Crystal & Symmetry & Case & Functional & Result \\
\hline
cubic AlAs & - & neutral Al vacancy, 54-atom supercell & DFT-PBE & avg. 1NN radial relaxation around the defect (+ outward, − inward) -0.081 Å; maximum atomic displacement in the host lattice 0.081 Å \\
BiSb$_{3}$Se$_{3}$Te$_{3}$ & P1, #1 & neutral Se vacancy (next to 2 Bi and 4 Sb), 30-atom supercell & PBE+D3(BJ) & avg. 1NN radial relaxation around the defect (+ outward, − inward) -0.117 Å; maximum atomic displacement in the host lattice 0.359 Å \\
GaAlNP & Pmm2 & neutral P-on-N antisite, 32-atom cell & DFT-PBEsol & avg. 1NN radial relaxation around the defect (+ outward, − inward) 0.328 Å; maximum atomic displacement in the host lattice 0.387 Å \\
Na$_{3}$Li$_{3}$Cl$_{4}$I$_{2}$ & P2/m, #10 & neutral Cl vacancy (site 2 of 2), 24-atom supercell & DFT-PBEsol & avg. 1NN radial relaxation around the defect (+ outward, − inward) 0.037 Å; maximum atomic displacement in the host lattice 0.181 Å \\
MoSeTe & P$\bar{6}$m2, #187 & neutral Mo antisite on the Se site, 24-atom supercell & rev-vdW-DF2 & avg. 1NN radial relaxation around the defect (+ outward, − inward) -0.086 Å; maximum atomic displacement in the host lattice 0.086 Å \\
ordered Ta$_{0.75}$Nb$_{0.25}$C & I4/mmm, #139 & neutral Ta vacancy (site 2 of 2), 32-atom supercell & DFT-r2SCAN & avg. 1NN radial relaxation around the defect (+ outward, − inward) 0.034 Å; maximum atomic displacement in the host lattice 0.094 Å \\
TaN & P$\bar{6}$2m, #189 & neutral Ta vacancy (6-fold site), 36-atom supercell & DFT-PBEsol & avg. 1NN radial relaxation around the defect (+ outward, − inward) 0.059 Å; maximum atomic displacement in the host lattice 0.103 Å \\
NbSiC$_{2}$ & R3m, #160 & neutral C vacancy (next to 3 Nb and 1 Si), 28-atom supercell & DFT-r2SCAN & avg. 1NN radial relaxation around the defect (+ outward, − inward) 0.019 Å; maximum atomic displacement in the host lattice 0.477 Å \\
Zr$_{3}$WTiC$_{5}$ & R3m, #160 & neutral C vacancy (site 5 of 5), 30-atom supercell & DFT-r2SCAN & avg. 1NN radial relaxation around the defect (+ outward, − inward) 0.164 Å \\
CuP$_{2}$ & P2$_{1}$/c, #14 & neutral P vacancy (5-fold site), 24-atom supercell & DFT-r2SCAN & avg. 1NN radial relaxation around the defect (+ outward, − inward) -0.083 Å; maximum atomic displacement in the host lattice 1.216 Å \\
HfNbCN & R3m & neutral C vacancy, 28-atom cell & DFT-r2SCAN & avg. 1NN radial relaxation around the defect (+ outward, − inward) 0.092 Å; maximum atomic displacement in the host lattice 0.097 Å \\
Mg$_{2}$TiGeO$_{6}$ & R3, #146 & neutral O vacancy (site 1 of 2), 40-atom supercell & DFT-PBE & avg. 1NN radial relaxation around the defect (+ outward, − inward) 0.059 Å; maximum atomic displacement in the host lattice 0.293 Å \\
InAlTe2 & R-3m & neutral Al-on-Te antisite, 28-atom cell & DFT-PBE & avg. 1NN radial relaxation around the defect (+ outward, − inward) 0.078 Å; maximum atomic displacement in the host lattice 0.432 Å \\
rhombohedral KNbO3 & R3m & neutral K vacancy, 35-atom cell & DFT-PBE & avg. 1NN radial relaxation around the defect (+ outward, − inward) 0.024 Å; maximum atomic displacement in the host lattice 0.043 Å \\
NbW$_{2}$MoSe$_{8}$ & Pmm2, #25 & neutral Se antisite on the W site (site 1 of 2), 24-atom supercell & PBE+D3(BJ) & avg. 1NN radial relaxation around the defect (+ outward, − inward) 0.121 Å; maximum atomic displacement in the host lattice 0.188 Å \\
W4Se5Te3 & Pm & neutral Te vacancy (site 2 of 3), 24-atom cell & rev-vdW-DF2 & avg. 1NN radial relaxation around the defect (+ outward, − inward) -0.116 Å; maximum atomic displacement in the host lattice 0.139 Å \\